DFT results

crystal, symmetry, system, theory, remark, surface formation energy [J/m^2]
Ag2CdGeSeTe3 (010), #8, 8.8 Å film, HSE, -, 0.31
BaPd4Ge4 (001), #87, 7.2 Å film, MACE-MPA-0 (machine-learned potential), -, 0.67
Mo2Zn (10-10), #164, 19.1 Å film, LDA, doubtful: it includes the strain energy of another functional's geometry, 3.24
Fe2Ge, I4/mmm, "(001) surface, 11.6 Å film", r²SCAN+rVV10, doubtful: it includes the strain energy of another functional's geometry, 2.89